[DFT (PBEsol)] W3VCrN5 in R3m (remark: not the ground state): atomic volume = 9 Å^3/atom
[DFT (PBEsol)] CoPtNiSi3 in Pmm2, #25, -1% (100) biaxial strain: atomic volume = 13 Å^3/atom
[r2SCAN meta-GGA] LaScAl2O6 in P-3m1: atomic volume = 12 Å^3/atom
[PET-OMat-S (machine-learned potential)] BaMn3O4 in Cmmm, #65: atomic volume = 17 Å^3/atom